DFT results

At the DFT-PBEsol level, the monoclinic Rb₂CaHfSe₄(010) surface in C2/m (8.1 Å slab) shows an ionization energy of 4.54 eV.

At the PBEsol+D3(BJ) level, trigonal Sn₂GeSe₆ in P3̄1m shows an energy of formation of -0.30 eV/atom.

At the DFT (r2SCAN) level, the point defect N_Ga (next to 2 Ge) in rhombohedral Ga₁₃Ge₂ in R3̄m (1 in every 26 substituted) shows a density of states within about 0.4 eV of the Fermi level of 0.336 states/eV per atom.

At the DFT-PBEsol level, the point defect Ni_Fe (15-fold site) in hexagonal Fe₂P in P6̄2m (with 8.33% nickel) shows a lattice constant a of 5.720 Å, a lattice constant c of 3.398 Å, a mean distance from the doped site to its 15 nearest neighbours of 2.651 Å and a change in volume per atom of -0.039 %.

At the DFT-PBEsol level, zinc-blende Si₀.₅Ge₀.₅ (remark: doubtful: it includes the strain energy of another functional's geometry) shows an energy of formation of 0.03 eV/atom.

According to DFT-PBEsol, Bi substituting for Ge in SnGe2SiO8 in C2 (1 in 4) has a lattice constant a of 7.123 Å, a lattice constant b of 7.116 Å, a lattice constant c of 7.702 Å, a mean distance from the doped site to its 4 nearest neighbours of 2.119 Å and a change in volume per atom of 6.068 %.

At the PET-OMat-S (machine-learned potential) level, the (0001) surface of Fe3Sn in P63/mmc (6.4 Å film) shows a surface energy of 1.46 J/m2.

At the MS2 level, the rhombohedral RuCoAl₄(112̄0) surface in R3̄m (4.0 Å slab) shows a work function of 4.25 eV.

At the PET-OMat-S (machine-learned potential) level, the (110) surface of AlN in F-43m (4.6 Å film) shows a surface energy of 2.35 J/m2.

According to DFT (r2SCAN), the (110) surface of ZnCdO2 in P4/mmm (9.0 Å film) has a mean distance to the nearest neighbour of 2.163 Å, a distance between the film's outermost nuclei of 6.986 Å and a shortest distance between two atoms of 2.061 Å.

According to PBE0@PBE, the (010) surface of Rb2S in Pnma (5.0 Å film) has an electron affinity of 0.64 eV.

According to DFT (LDA), the corundum-type In₂O₃(0001) surface (9.7 Å slab) has a surface energy of 1.45 J/m2.

At the DFT-PBEsol level, the trigonal ordered Cd₀.₅Zn₀.₅Se(112̄0) surface in P3m1 (6.3 Å slab) shows an ionization energy of 5.90 eV.

According to PBE0@PBE, the monoclinic SnPb₂Mg₃Se₆(010) surface in C2/m (12.4 Å slab) has a computed smallest direct gap of 2.008 eV.

At the DFT-PBE level, the orthorhombic YAlSi(110) surface in Cmcm (14.9 Å slab) shows a work function of 3.98 eV.

According to DFT-PBEsol, ZnNi3O4 in R-3m has a largest spin moment on one atom of 1.279 μB.

At the r2SCAN+rVV10 level, the CrSi2-type TaGe₂(0001) surface (4.5 Å slab) shows a density of states within about 0.2 eV of the Fermi level of 0.524 states/eV per atom.

According to DFT (LDA), InAlAsSb in P2221 has a computed band gap of 0.00 eV.

At the DFT-PBE level, the orthorhombic ordered Hf₀.₅Zr₀.₅O₂(010) surface in Cmmm (13.8 Å slab) shows a surface energy of 0.85 J/m2.

According to DFT-PBEsol, the cubic Ti₃Ag(111) surface in Pm3̄m (7.0 Å slab) has a work function of 4.29 eV.

According to DFT-PBEsol, the orthorhombic TiNbGe₂(100) surface in Cmmm (7.2 Å slab) has a work function of 4.11 eV.

According to WC, δ-TiH2 in Fm-3m has a density of states within about 0.2 eV of the Fermi level of 0.579 states/eV per atom and a mean Fermi velocity of 1.916 10⁵ m/s.

At the DFT (r2SCAN) level, a sheet of Bi2Te2S in R3m (2 layers) (remark: doubtful) shows an ionization energy of 4.80 eV.

According to DFT (r2SCAN), the monoclinic TaAsP(100) surface in C2/m (11.9 Å slab) has a work function of 4.76 eV.